DFT results

RPBE on r2SCAN geometries predicts that vacancy-mediated migration of Pt in cobalt disilicide (No. 225) (Pt substituting for Si together with an Si vacancy as the initial state, whose lowest-energy solute-vacancy complex places Pt on an Co site) (remark: the same calculation in r2SCAN missed its lab check; a structure wasn't relaxed in its final electronic state; an upper bound) has a Q at fixed vacancy concentration of 0.98 eV.
PBEsol on r2SCAN geometries predicts that vacancy-mediated migration of Os in ruthenium aluminide (No. 221) (Al-site substitutional–vacancy pair, vacancy also on the Al site) (remark: the same calculation in r2SCAN missed its lab check; an upper bound; a lower path may be missing; the vacancy wasn't relaxed in its final electronic state) has a Q at fixed vacancy concentration of 3.80 eV.
RPBE on r2SCAN geometries predicts that vacancy-mediated migration of Sc in molybdenum phosphide (No. 187) (Mo-site substitutional–vacancy pair, vacancy also on the Mo site) (remark: the same calculation in r2SCAN missed its lab check; a structure wasn't relaxed in its final electronic state) has a Q at fixed vacancy concentration of 3.70 eV.
DFT (r2SCAN) predicts that vacancy-mediated migration of Rh in Ru2Al3 (No. 139) (Ru-site substitutional–vacancy pair, vacancy also on the Ru site) (remark: this method missed its lab check; an upper bound) has a Q at fixed vacancy concentration of 3.17 eV.
PBEsol on r2SCAN geometries gives vacancy-mediated migration of Pd in titanium monosilicide (No. 62) (replacing titanium, paired with a titanium vacancy, with b < c < a) (remark: the same calculation in r2SCAN missed its lab check) a Q at fixed vacancy concentration of 2.85 eV.
PBEsol on r2SCAN geometries predicts that Ir migration by the vacancy mechanism in Nb2N (P-31m) (on Nb's site, paired with a vacancy of Nb) (remark: the same calculation in r2SCAN missed its lab check) has a Q at fixed vacancy concentration of 2.43 eV.
PBEsol on r2SCAN geometries predicts that vacancy-mediated migration of La in iridium monosilicide (No. 62) (substitutional on the Si site, paired with a Si vacancy, b < a < c setting) (remark: the same calculation in r2SCAN missed its lab check; may not be converged with the cell's size; an upper bound) has a Q at fixed vacancy concentration of -0.29 eV.
DFT (r2SCAN) predicts that vacancy-mediated migration of Ta in IrAl (No. 221) (Ir-site substitutional–vacancy pair, vacancy also on the Ir site) (remark: this method missed its lab check; the ideal crystal is unstable in this method; an upper bound) has a Q at fixed vacancy concentration of 4.95 eV.